DFT results

Formula	Space group	Case	Functional	Remark	Result
amorphous In-Ga-Zn oxide (In:Ga:Zn = 1:4:1)	-	In atom (with a share of the trapped electrons; neighbours O at 2.13, 2.25, 2.43 and 2.45 Å; nearest metal Zn at 2.62 Å; 3.02 Å from the defect) at interstitial H (charge -1; as a hydroxyl; nearest metals Ga at 2.4 Å, Zn at 2.5 Å, Zn at 2.5 Å, Ga at 2.8 Å and In at 3.0 Å)	r2SCAN	such values missed their lab check, which had only other elements; a learned potential made the glass; it may ionize in a larger cell; metals trap two of the electrons, and in HSE06 such forms are almost never as stable as charge +1	¹¹⁵In quadrupole coupling C_Q (eQV_zz/h) -359 MHz; quadrupole asymmetry parameter η 0.32
protonolysis reaction Zn(CH₃)₂(g) + HCOOH(g) → Zn(HCOO)(CH₃)(g) + CH₄(g)	-	-	transition-state theory with Eckart tunneling on ωB97M-V//ωB97X-D3(BJ)	this method missed its lab check on rates	log10 of the per-collision reaction probability at 100 °C in the high-pressure limit -5.6; log10 of the per-collision reaction probability at 200 °C in the high-pressure limit -5.4; log10 of the per-collision reaction probability at 300 °C in the high-pressure limit -5.3; log10 of the per-collision reaction probability at 400 °C in the high-pressure limit -5.2
In at the Σ9 (221)[1-10] symmetric tilt grain boundary in bcc Mo	-	most stable site, one solute atom per 0.89 nm²	r2SCAN	-	minimum In-Mo distance from the solute 2.84 angstrom; Bader charge on the In solute atom 0.13 e; Voronoi volume of the In solute 19.9 Å^3
nickel monoaluminide	Pm3̄m	N interstitial defect (Nᵢ), additional low-energy N_i geometry, neighbours Al ×2 and Ni ×4, nearest pristine-lattice Al site at 1.43 Å	PBEsol on rescaled r²SCAN geometries	not checked against measurements	energy relative to the most stable r2SCAN site (N with 2 Ni and 4 Al neighbors) excluding zero-point energy 0.14 eV
bare monoclinic ZrO2(-111)	-	surface Zr atom (bonded to 6 O, and to C of the adsorbate; 1.5 Å below the adsorbate-free surface's top heavy atom) beside intact adsorbed HfCp(NMe2)3, coverage 0.75 per nm²	r²SCAN+rVV10	-	shortest Zr–O bond length 2.07 angstrom; length of the longest zirconium–oxygen bond 2.15 angstrom; surface–adsorbate Zr–C bond length 2.87 angstrom
4-layer WS₂ with AbA CaC AcA CbC stacking	-	stacking listed bottom to top, anions in uppercase	optB86b-vdW	not checked against measurements	lattice parameter fixed to that of the isolated monolayer 3.168 angstrom; interlayer binding energy Eb per interface 25.15 meV/Å²; electrostatic potential of the top vacuum region relative to the bottom one 0.0 mV; out-of-plane polarization P_2D (positive upward) 0.000 pC/m
bond-breaking step that turns adsorbed CH₃C(CH₂)O into adsorbed CH₃C(CH)O plus hydrogen adatom on N/Ti-terminated TiN(100)	-	-	rev-vdW-DF2	not checked against measurements	ΔEr (each adsorbed species calculated separately) 1.07 eV
Al₃Pt₂	P3̄m1	r²SCAN geometry	r²SCAN + Boltzmann transport with a constant mean free path	this method missed its lab check	ordinary Hall coefficient for B ∥ a and ωcτ ≪ 1 at 295 K (RH < 0 for electrons) 4.14 ×10⁻¹⁰ m³/C; ordinary weak-field Hall coefficient at 295 K with the field along the c axis (negative for electron-like carriers) 4.82 ×10⁻¹⁰ m³/C; ordinary Hall effect (OHE) coefficient averaged over orientations at 295 K (weak field, negative for electrons) 4.36 ×10⁻¹⁰ m³/C
gas-phase dissociative electron attachment e⁻ + ZnHMe → ZnMe + H⁻	-	-	r²SCAN-D4//ωB97X-D3(BJ)	not checked against measurements	0 K thermochemical threshold energy 2.62 eV
a free-standing (111) film of 3 cation layers cut from polar orthorhombic (Pca21) Hf0.5Zr0.5O2	-	polar axis c, Hf and Zr in alternate planes, bare	r²SCAN on r²SCAN+rVV10 geometries	not checked against measurements; includes the effect of the field from its faces' net charge	surface excess energy per unit area relative to the parent crystal, averaged over both sides 1.354 J/m^2; energy difference E − Em (m: bulk monoclinic P21/c phase) 693.7 meV per cation
layered hexagonal (held flat) Al0.83Sc0.17N with Gd on 4.17% of the cation sites	-	stress-free, one quasi-random Al38Sc8Gd2N48 cell	r²SCAN+rVV10	not checked against measurements	cell length a 3.388 angstrom; lattice parameter c 4.289 angstrom
gas-phase dissociative ionization e⁻ + TiCl2(OEt) → TiCl(OEt)⁺ + Cl + 2 e⁻	-	-	PBE0-D3(BJ)//ωB97X-D3(BJ)	not checked against measurements	0 K thermochemical threshold energy 11.74 eV
clean C54-TiSi₂(001)	-	reaction [C2H5O]* + MoO2Cl2 → Cl* + [C2H5O]MoO2Cl at a full inhibitor layer of ethanol (bound by EtOH → C2H5O* + H*; 5.1 per nm²), at a gas pressure of 10 Pa, in a 1.57 nm² simulation cell	transition-state theory on r²SCAN+rVV10	not checked against measurements; from a constrained structure, not a true saddle; other bonds change too; the slab has a lower form; the top may be a constrained point on the way into the layer; with estimated vibrations	base-10 logarithm of the per-site net rate in s⁻¹ at 250 °C, assuming no competing reactions 1.0; base-10 logarithm of the per-site net rate in s⁻¹ at 400 °C, assuming no competing reactions 0.6; base-10 logarithm of the per-site net rate in s⁻¹ at 550 °C, assuming no competing reactions 0.4
gaseous ReOCl2	-	name: dichlorooxorhenium	ωB97X-D3(BJ)	-	R_Re–O 1.642 angstrom; distance from central Re to ligand Cl 2.214 angstrom; chlorine–rhenium–chlorine angle 122 °; θ_Cl-Re-O 119 °
Cu(111) (bare) versus SiOCH, represented by methylated amorphous SiO₂ with 2.8 Si–CH₃ and 1.4 OH per nm²	-	initial uptake of (diisopropylamino)silane after the inhibitor aniline (100 Pa; a full layer wherever it stays), precursor pressure of 10 Pa	transition-state theory on optB88-vdW//r²SCAN+rVV10 (no better than guessing on published processes)	r2SCAN+rVV10 missed its lab check on sticking probabilities; first steps on ideal surfaces, not a film's selectivity; one patch of a glass that a learned potential made; the slab may have a lower form; this approach missed its lab check on selectivity; uptake on Cu(111) is rough; uptake on SiOCH is rough	log10 of the uptake rate ratio of Cu(111) to SiOCH at 150 °C 0.7; log10 of the uptake rate ratio of Cu(111) to SiOCH at 250 °C 1.8; log10 of the uptake rate ratio of Cu(111) to SiOCH at 350 °C 2.6
amorphous In-Ga-Zn oxide (In:Ga:Zn = 2:1:2)	-	Zn atom (bonded to 4 O at 1.91 to 2.08 Å), defect-free, quenched sample 3	r²SCAN with semicore states	such values missed their lab check; a learned potential made the glass	C_Q(⁶⁷Zn) -26.3 MHz